ScReC2 in P6_3/mmc, no. 194 (element: Re) was studied in r²SCAN, with a core hole, where its mean Re 4f7/2 binding energy with a core hole equals 42.47 eV and its range of the Re 4f7/2 binding energies over the sites equals 0.00 eV.